[a collision-limit estimate on PBE0-D3(BJ) with Lindemann falloff] gas-phase reaction RuH2(PF3)4 → RuH2(PF3)3 + PF3 (remark: not checked against measurements): lg(k_upper / s⁻¹) at 300 °C, 100 Pa of N₂ = 1.8
[a collision-limit estimate on PBE0-D3(BJ) with Lindemann falloff] the gas-phase reaction Al(EtCp)(CH3)2 → Al(CH3)2 + EtCp (remark: not checked against measurements): lg(k_upper / s⁻¹) at 300 °C, 100 Pa of N₂ = -9.3